DFT results

At the HSE06 level, the point defect Sn_{Ge} in pyrite-type GeN2 [Pa-3, cubic] (sublattice concentration 1/8) (remark: doubtful: it includes the strain energy of another functional's geometry) shows a substitution energy E_sub of 1.32 eV.

According to SevenNet-l3i5 (machine-learned potential), the point defect B_{C} (site 1 of 4) in ordered Ge2.75Si0.25C [Pm, monoclinic] (sublattice concentration 1/8) (remark: doubtful: it relaxed to a cell whose proportions differ from the given one's by over 8%) has a substitution energy E_sub of -0.54 eV.